First-principles data

1. (N2H6)(C2O2N8) (P-1): r2SCAN+rVV10 ⟨q_Bader⟩(C) 1.04 e, ⟨q_Bader⟩(H) 0.54 e, ⟨q_Bader⟩(O) -0.66 e, ⟨q_Bader⟩(N) -0.40 e
2. Ag2 Ga1 Sn1 Te4 (Fmm2): r2SCAN+rVV10 ⟨q_Bader⟩(Ag) 0.13 e, ⟨q_Bader⟩(Ga) 0.68 e, ⟨q_Bader⟩(Sn) 0.73 e, ⟨q_Bader⟩(Te) -0.42 e
3. In3 Pd4 Sr2 Zn1 (P-4m2): r²SCAN ⟨q_Bader⟩(Sr) 1.44 e, ⟨q_Bader⟩(Pd) -0.93 e, ⟨q_Bader⟩(Zn) 0.13 e, ⟨q_Bader⟩(In) 0.24 e
4. As2 Mn1 Se4 (C2/m): r2SCAN+rVV10 ⟨q_Bader⟩(Mn) 1.16 e, ⟨q_Bader⟩(As) 0.61 e, ⟨q_Bader⟩(Se) -0.60 e